DFT results

[SCAN+rVV10] monoclinic GaIn₂Y₃La₃Ge₃ in #5: mean density of states in a window of roughly ±0.4 eV centred on EF = 0.686 states/eV per atom
[LDA] orthorhombic MgMnPt₂ intermetallic in #47, P = 4.5 GPa: mean density of states in a window of roughly ±0.4 eV centred on EF = 0.452 states/eV per atom, largest atomic spin magnetic moment = 3.509 μB
[vdW-DF2] orthorhombic TaIrRhZn intermetallic in #44: mean density of states in a window of roughly ±0.4 eV centred on EF = 0.363 states/eV per atom
[r2SCAN] tetragonal Ti₂Ge (titanium germanide) in #140: mean density of states in a window of roughly ±0.4 eV centred on EF = 0.567 states/eV per atom, maximum zone-centre vibrational frequency of the computational cell = 343.6 cm-1
[PBEsol] Ga4NAs3 in Cm: mean density of states in a window of roughly ±0.4 eV centred on EF = 0.077 states/eV per atom
[LDA] tetragonal Zr₈CuRuRh₂ intermetallic in #139: mean density of states in a window of roughly ±0.4 eV centred on EF = 0.761 states/eV per atom
[LDA] trigonal Nb₂W₂SSe₇ in #156: mean density of states in a window of roughly ±0.4 eV centred on EF = 0.405 states/eV per atom
[HSE06] tetragonal Ir₄PdAuZn₆ intermetallic in #139, ε = +2% along [001], all other strain components zero: mean density of states in a window of roughly ±0.4 eV centred on EF = 0.286 states/eV per atom, elastic strain energy = 4.359 meV atom⁻¹, uniaxial stress σ (positive in tension) = 4.754 GPa
[LDA] Nb4Rh4Sn3Sb in P-43m, -0.5% biaxial strain in the (111) plane: mean density of states in a window of roughly ±0.4 eV centred on EF = 0.874 states/eV per atom
[r2SCAN+rVV10] tetragonal Y₆Co₄NiPd intermetallic in #139: mean density of states in a window of roughly ±0.4 eV centred on EF = 0.457 states/eV per atom, spin polarization ratio near the Fermi energy = 21.02 %, largest atomic spin magnetic moment = 1.360 μB
[PBEsol] rhombohedral NbRhCoNi₃ intermetallic in #160 (remark: not the ground state): mean density of states in a window of roughly ±0.4 eV centred on EF = 1.325 states/eV per atom, spin polarization ratio near the Fermi energy = -25.90 %, shear modulus (VRH average) = 121.8 GPa, isotropic Young's modulus in the Voigt–Reuss–Hill (VRH) scheme = 312.6 GPa, maximum zone-centre vibrational frequency of the computational cell = 422.0 cm-1, largest atomic spin magnetic moment = 0.920 μB
[PBEsol] trigonal HfMoN₂ (hafnium molybdenum nitride) in #149: mean density of states in a window of roughly ±0.4 eV centred on EF = 0.303 states/eV per atom, shear modulus (VRH average) = 191.0 GPa, isotropic Young's modulus in the Voigt–Reuss–Hill (VRH) scheme = 476.4 GPa, elastic stiffness constant C11 = 482.5 GPa, elastic stiffness constant C12 = 218.6 GPa, elastic stiffness constant C13 = 176.8 GPa